Calculated properties

Within r²SCAN + transition-state theory with a kT/h prefactor, an O vacancy near the interface of amorphous Al2O3 on amorphous InGaZnO4 (1.6 Å into the amorphous InGaZnO4 from interface 2, total charge 0, reaction: the O vacancy + H2 → 2 H on its cations) (remark: one path at one site in one model; not checked against measurements) is found to have a log₁₀ of the forward reaction rate (s⁻¹) including zero-point energy at 125 °C of -0.6, a log₁₀ of the forward reaction rate (s⁻¹) including zero-point energy at 400 °C of 5.1, a common logarithm of the zero-point-corrected back-reaction rate in s⁻¹ at 125 °C of 2.0 and a common logarithm of the zero-point-corrected back-reaction rate in s⁻¹ at 400 °C of 6.7.

Within HISS + transition-state theory with a kT/h prefactor, a regular O atom near the interface of amorphous SiO2 on amorphous InGaZnO4 (model 2) (2.9 Å into the amorphous SiO2 from interface 1, total charge +1, reaction: O-H → H on another O, sought towards the channel's middle) (remark: one path at one site in one model; may include a change elsewhere in the stack; more than one step, with one saddle converged; not checked against measurements) is found to have a log₁₀ of the forward reaction rate (s⁻¹) including zero-point energy at 125 °C of 4.2, a log₁₀ of the forward reaction rate (s⁻¹) including zero-point energy at 400 °C of 8.0, a common logarithm of the zero-point-corrected back-reaction rate in s⁻¹ at 125 °C of -25.5 and a common logarithm of the zero-point-corrected back-reaction rate in s⁻¹ at 400 °C of -9.6.

a Si dangling bond back-bonded to three C atoms near the SiO$_2$/4H-SiC(11$\bar{2}$0) interface (0.8 Å into the 4H-SiC from interface 1, total charge 0, reaction: Si• + H2 → Si-H + H) was studied in HSE06 + transition-state theory with a kT/h prefactor (remark: one path at one site in one model; this method missed its lab check), where its log₁₀ of the forward reaction rate (s⁻¹) including zero-point energy at 125 °C equals 5.6 and its log₁₀ of the forward reaction rate (s⁻¹) including zero-point energy at 400 °C equals 8.8.

an O vacancy near the interface of amorphous HfO2 on amorphous InGaZnO4 (2.6 Å into the amorphous InGaZnO4 from interface 2, total charge +1, reaction: H in the O vacancy → the vacancy + H on a nearby anion) was studied in HSE06 + transition-state theory with a kT/h prefactor (remark: one path at one site in one model; not checked against measurements), where its log₁₀ of the forward reaction rate (s⁻¹) including zero-point energy at 125 °C equals -7.2, its log₁₀ of the forward reaction rate (s⁻¹) including zero-point energy at 400 °C equals 1.3, its common logarithm of the zero-point-corrected back-reaction rate in s⁻¹ at 125 °C equals -4.0 and its common logarithm of the zero-point-corrected back-reaction rate in s⁻¹ at 400 °C equals 3.1.

Si dangling bond (Ge, O, Si back bonds) near the interface in HfO$_2$/SiO$_2$/Si$_{0.75}$Ge$_{0.25}$(001) strained to match Si (0.6 Å into the Si0.75Ge0.25 from interface 1, the upper (001) face of Si0.75Ge0.25 against SiO2, total charge 0, reaction: Si-H + H2O → Si-OH + H2) was studied in HSE06 + transition-state theory with a kT/h prefactor (remark: one path at one site in one model; the molecule starts bonded to another atom; not checked against measurements), where its log₁₀ of the forward reaction rate (s⁻¹) including zero-point energy at 125 °C equals -29.9 and its log₁₀ of the forward reaction rate (s⁻¹) including zero-point energy at 400 °C equals -12.2.

Within r²SCAN+rVV10 + transition-state theory with a kT/h prefactor, a Si dangling bond (backed by two Si and one Ge, a centre of the Pb family) near the interface of SiO$_2$ on Si$_{0.75}$Ge$_{0.25}$(001) pseudomorphic to Si (0.9 Å into the Si0.75Ge0.25 from interface 1, total charge 0, reaction: Si-H + HF → Si-F + H2) (remark: one path at one site in one model; not checked against measurements) is found to have a log₁₀ of the forward reaction rate (s⁻¹) including zero-point energy at 125 °C of -4.7 and a log₁₀ of the forward reaction rate (s⁻¹) including zero-point energy at 400 °C of 2.7.

an O vacancy near the interface in HfO$_2$/SiO$_2$/Si(001) (0.3 Å into the Si from interface 1, the upper (001) face of Si against SiO2, total charge +1, reaction: Si-H-Si → Si-Si + H on a nearby anion) was studied in HSE06 + transition-state theory with a kT/h prefactor (remark: one path at one site in one model; not checked against measurements), where its log₁₀ of the forward reaction rate (s⁻¹) including zero-point energy at 125 °C equals -14.1 and its log₁₀ of the forward reaction rate (s⁻¹) including zero-point energy at 400 °C equals -2.8.

a Ge dangling bond (backed by two Ge and one O) near the interface of GeO2 on Ge(001) (0.9 Å into the Ge from interface 1, total charge 0, reaction: Ge-H + HF → Ge-F + H2) was studied in r²SCAN + transition-state theory with a kT/h prefactor (remark: one path at one site in one model; not checked against measurements), where its log₁₀ of the forward reaction rate (s⁻¹) including zero-point energy at 125 °C equals -5.9, its log₁₀ of the forward reaction rate (s⁻¹) including zero-point energy at 400 °C equals 2.0, its common logarithm of the zero-point-corrected back-reaction rate in s⁻¹ at 125 °C equals -8.3 and its common logarithm of the zero-point-corrected back-reaction rate in s⁻¹ at 400 °C equals 0.6.